Computed values

When the Fe_Ga-S_O complex in monoclinic Ga2O3 is calculated with DFT-HSE06 (remark: Fe_Ga–S_O(+6) may not be converged; the host may rearrange around Fe_Ga–S_O(+6)), the net spin moment (charge +6) is 5 μB. When C on O's site next to Zn on In's site in bixbyite In2O3 (space group Ia-3) is calculated with DFT-HSE06 (remark: C_O–Zn_In(+5) may not be converged), the transition level above valence band (+5/+3) is 1.91 eV and the transition level below conduction band (+5/+3) is 0.69 eV. When a (310)-oriented skutterudite IrAs3 surface (outermost layer As, subsurface 2 As and 2 As, from the bulk band edges) is calculated with DFT-r2SCAN, the electron affinity is 4.10 eV. We ran r2SCAN+rVV10 on NbSe2 (space group R3m) and found that its layer net moment is 1 μB per formula unit, its layer thickness between outermost nuclei is 3.35 Å, its layer strain when freed is 0.0 %, its layer spacing in the crystal is 6.46 Å and its shortest contact between layers is 3.71 Å. We ran CCSD(T) embedded in RPA+ on N migration by the interstitial mechanism in HfSiO4 (zircon-type, charge -3) (remark: this method missed its lab check) and found that its migration barrier (along [0 1 0]) is 1.64 eV. We ran DFT-r2SCAN on a (010)-oriented La4 N2 S3 surface (space group Pnnm) (outermost layer S, subsurface La, from the bulk band edges) and found that its electron affinity is 3.15 eV. When MgSb2F12 (space group P-1) is calculated with DFT-HSE06, the computed layer band gap is 7.33 eV. When a (130)-oriented Ag1 Ba1 La1 Se3 surface (space group Cmcm) (outermost layer Ag, subsurface BaSe, from the bulk band edges) is calculated with r2SCAN+rVV10, the electron affinity is 2.67 eV. When a (110)-oriented Cd2 Cu1 In1 S4 surface (space group I-42m) (outermost layer CuInS2, subsurface S, from the bulk band edges) is calculated with DFT-HSE06, the electron affinity is 4.55 eV. When a (10-10)-oriented C1 Mg1 Zr2 surface (space group P63/mmc) (outermost layer Mg (out of MgZr2), subsurface 2 Zr (out of MgZr2) and 2 C) is calculated with DFT-r2SCAN, the surface energy is 1.57 J/m2. We ran DFT-r2SCAN on a (0001)-oriented Al5 C3 N1 surface (space group P63/mmc) (outermost layer Al, subsurface C and, on the other side, outermost layer AlN, subsurface Al) and found that its mean surface energy is 1.00 J/m², its filled surface states above valence top is 0.19 eV and its mean tensile surface stress averaged over directions is 3.6 N/m. When the (0001) surface of BaMnIrO6 (space group P312) (ending in half a plane of Ba over 3 O) is calculated with r2SCAN+U, the moment within spheres of topmost atoms (Mn) is 2.55 μB and the moment within spheres of topmost atoms (Ir) is 1.06 μB. When ordered In0.75Al0.25P (space group P-43m) is calculated with DFT-r2SCAN, the formation energy is -0.46 eV/atom. We ran DFT-r2SCAN on the (110) surface of pyrite-type OsS2 (space group Pa-3) (ending in S over Os2S2) and found that its filled surface states above valence top is 0.30 eV and its tensile surface stress averaged over directions is 0.1 N/m. We ran r2SCAN+U on a (110)-oriented Co1 O6 Y3 surface (space group Cmc21) (outermost layer O, subsurface Y, from the bulk band edges) and found that its ionization energy is 5.28 eV. When a (100)-oriented C12H12BN8Tl surface (space group P-1) (outermost layer Tl, subsurface H, from the bulk band edges) is calculated with r2SCAN+rVV10, the electron affinity is 1.32 eV. When a Sr_i center in Ge1 O4 Sr2 (space group P21/c) is calculated with r2SCAN with HSE06 band edges (remark: further charges may be stable), the transition level above valence band (+2/0) is 3.98 eV and the transition level below conduction band (+2/0) is 1.54 eV. When a (101)-oriented tetragonal CaSi2 surface (outermost layer Ca, subsurface Si) is calculated with DFT-r2SCAN, the surface energy is 0.77 J/m2. We ran DFT-r2SCAN on a (001)-oriented Cu1 O14 S2 Te2 Y2 surface (space group P-1) (outermost layer Y, subsurface O, from the bulk band edges) and found that its ionization energy is 6.63 eV. When a (0001)-oriented Mn1 P2 S6 surface (space group R3) (outermost layer 3 S, subsurface P, from the bulk band edges) is calculated with r2SCAN+rVV10, the electron affinity is 5.62 eV. We ran DFT-HSE06 on a randomly substituted solid solution of B0.967Ru0.033As (space group F-43m) and found that its computed band gap is 0.75 eV. When Sc vacancy in delafossite AgScO2 (space group R-3m) is calculated with r2SCAN with HSE06 band edges (remark: further charges may be stable), the unpaired electrons (charge -2) is 1 and the unpaired electrons (charge -3) is 0.00. When a S_O center in Ca1 O5 Se2 (space group Pbca) (crystallographic site 8c, frac. coords. [0.24, 0.13, 0.77]) is calculated with r2SCAN with HSE06 band edges (remark: further charges may be stable), the transition level above valence band (+2/+1) is 0.90 eV, the transition level below conduction band (+2/+1) is 4.00 eV, the transition level above valence band (+1/0) is 0.95 eV and the transition level below conduction band (+1/0) is 3.95 eV. When a dilute Ga solute in Pd2Si (space group P-62m) is calculated with DFT-r2SCAN (remark: it replaces Si), the heat of solution at saturation is -0.12 eV and the change of volume is 2.5 Å³ per solute atom. We ran r2SCAN with HSE06 band edges on a V_Sr center in O4 Sr1 Y2 (space group Cmcm) (remark: further charges may be stable) and found that its transition level above valence band (-1/-2) is 1.52 eV and its transition level below conduction band (-1/-2) is 3.18 eV. We ran DFT-r2SCAN on a neutral V_Mn center in Mn4 Ta1 W1 (space group P-3m1) (6i site at (0.17, 0.83, 0.75), Mn-rich conditions) and found that its formation energy is 2.18 eV. We ran r2SCAN with HSE06 band edges on C on N's site in Mg2InSbN4 (space group Pmn21) (site 2a at 0 0.35 0.1, in equilibrium with the phases into which the crystal would decompose) and found that its formation energy with Fermi level at valence band top (charge +2) is 2.46 eV, its formation energy with Fermi level at valence band top (charge 0) is 4.93 eV and its formation energy with Fermi level at valence band top (charge -1) is 6.77 eV. When a F_Te center in ordered Mg0.125Cd0.875Te (space group F-43m) (Wyckoff position 16e (0.12, 0.12, 0.12), at the chemical potential limit most favorable to the defect) is calculated with r2SCAN+rVV10 with HSE06 band edges, the formation energy with Fermi level at valence band top (charge +1) is 1.29 eV, the formation energy with Fermi level at valence band top (charge 0) is 2.96 eV and the formation energy with Fermi level at valence band top (charge -1) is 3.77 eV. When a (102)-oriented Ca1 Cu1 O10 Si4 surface (space group P4/ncc) (outermost layer O, subsurface O and Cu, from the bulk band edges) is calculated with DFT-HSE06, the ionization energy is 7.69 eV. We ran r2SCAN with HSE06 band edges on a Cr_Si center in alpha-Si3N4 (6c position, (x, y, z) = (0.08, 0.51, 0), growth chemical potentials minimizing the defect's E_form) and found that its formation energy with Fermi level at valence band top (charge +2) is 0.71 eV, its formation energy with Fermi level at valence band top (charge +1) is 0.77 eV, its formation energy with Fermi level at valence band top (charge 0) is 1.66 eV, its formation energy with Fermi level at valence band top (charge -1) is 5.03 eV, its formation energy with Fermi level at valence band top (charge -2) is 9.89 eV and its formation energy with Fermi level at valence band top (charge -3) is 16.11 eV. When the (112) surface of InCrO4 (space group Cmcm) (ending in O over O, O, O and Cr) is calculated with r2SCAN+U, the filled surface states above valence top is 0.11 eV and the tensile surface stress averaged over directions is 1.4 N/m. When a neutral V_Cd center in Ag4 Cd1 Ge2 S7 (space group Cc) (Cd-rich) is calculated with DFT-r2SCAN, the unrelaxed formation energy is 3.47 eV and the change of net moment is 0.0 μB.